With RPBE//r2SCAN+rVV10, we obtain for the reaction HBr(g) → Br(surface) + 1/2 H2(g) on GaAs (110) surface, bare before adsorption, with 8.9 × 10¹⁴ Br atoms/cm² adsorbed (lateral cell area of 1.35 nm²) (remark: r2SCAN+rVV10 missed its lab check on metals; a rebuilt layer, which a real surface needn't reach) a ΔE_r averaged over coverage from 0 to this value of -0.63 eV.